Ba2SrAl2As4 (space group C2/m), (010) surface, 8.3 Å film
functional: HSE06
ionization potential (IP): 3.44 eV

ilmenite-type MgGeO3 (space group No. 148)
functional: HSE06
average electron effective mass: 0.35 m0

ScZrIn intermetallic (space group No. 107)
functional: MACE-MPA-0 (machine-learned potential)
remark: doubtful: it relaxed to a cell whose proportions differ from the given one's by over 8%
G_H: 39.73 GPa
E_VRH: 102.0 GPa
single-crystal elastic constant C11: 138.6 GPa
single-crystal elastic constant C12: 25.18 GPa
single-crystal elastic constant C13: 69.99 GPa
single-crystal elastic constant C33: 97.78 GPa

La2Zr2O5Te2 (space group I4/mmm), (101) surface, 8.1 Å film
functional: HSE06
E_surf: 0.71 J/m²